[r2SCAN] magnesium gallium aluminum oxide Mg3GaAlO6 in R3m, Cl at the O position (site 4 of 6), substitution level 1/24 (remark: doubtful): cell spin magnetic moment = 0.125 μB, maximum local spin moment = 0.011 μB
[PBE] GeSi11 in Pmm2, neutral interstitial H, simulation box of 24 atoms (remark: doubtful): cell spin magnetic moment = 0.295 μB, maximum local spin moment = 0.033 μB